DFT results

| Crystal | Symmetry | System | Method | Remark | Result |
|---|---|---|---|---|---|
| ScFe$_{10}$Si$_2$ | Immm | - | GGA-PBE | - | atomic volume 12.3 Å³ per atom |
| HfTaTi$_2$Si$_4$ | Pmmm | - | LDA | - | computed band gap E$_g$ 0.00 eV |
| ZrMo$_5$N$_6$ | C2/m | - | PET-OMAD-S (machine-learned potential) | without LO-TO splitting | top zone-centre optical mode 617 cm-1 |
| B$_6$P$_5$As | Cm | - | PET-OMAD-S (machine-learned potential) | - | ΔE$_f$ -0.36 eV/atom |
| Pb$_2$HfTiO$_6$ | P4mm | ε_[001] = -0.5%, uniaxial | GGA-PBEsol | - | average strain perpendicular to the loading direction 0.126 % |
| GaAlSbBi | P3m1 | - | WC | - | ΔE$_f$ -0.01 eV/atom |
| HfZrS$_2$Se$_2$ | Pm | - | PBE+D3(BJ) | - | minimum distance from Zr to its nearest neighbors 2.553 Å; maximum first-shell bond length around zirconium 2.691 Å |
| Hg$_2$PF | R3m | at a pressure of 3 GPa | GGA-PBEsol | - | N(E) within ~0.2 eV of E$_F$ 0.171 states/eV per atom |